We ran r2SCAN+rVV10 on Fr3Am2Cl8 in P-1 and found that its formation energy from the elements is -2.39 eV per atom.